First-principles data

When the gas-phase dissociative ionization e⁻ + BiPh → Bi + Ph⁺ + 2 e⁻ is calculated with CCSD(T)//ωB97X-D3(BJ) (remark: not checked against measurements), the thermochemical threshold Eth(0 K) is 10.41 eV.
When polar orthorhombic (Pca21) Hf0.5Zr0.5O2 with Gd on 6.25% of the cation sites and compensating vacancies on 1.56% of the O sites ((001) film at -1% biaxial strain, one quasi-random Hf15Zr15Gd2O63 cell, uniform polarization reversal with the polar and spacer layers swapping roles) is calculated with r2SCAN meta-GGA (remark: not checked against measurements), the switching barrier Eb is 51.6 meV per formula unit, the relative energy of the reversed state (initial state = 0, dopants not redistributed) is 22.0 meV per formula unit and the spontaneous polarization Ps (half the switched charge along c) is 49.7 μC/cm2.
We ran optB88-vdW//rev-vdW-DF2 on Si2H6* dissociation to SiH3SiH2* and H* on N(CH3)2-precovered (3.7 nm⁻²), Si-terminated C54-TiSi2(111) (supercell area of 1.36 nm²) (remark: not checked against measurements; an adsorbed state may be short-lived; it may split as it lands) and found that its ΔE_rxn (species adsorbed separately) is -0.23 eV.
We ran r2SCAN ΔSCF on r2SCAN+rVV10 geometries on a Ti atom (bonded to 4 F, and to Ru of the surface) of intact adsorbed TiF4 on clean RuAl(110) (adsorbed at an areal density of 1.00/nm²) (remark: its lab check passed, but had no case like this; its calibration, in a metal, may not carry over; less sure for a transition metal in a compound) and found that its Fermi-referenced Ti 2p3/2 XPS binding energy calibrated to a single measured peak is 455.61 eV.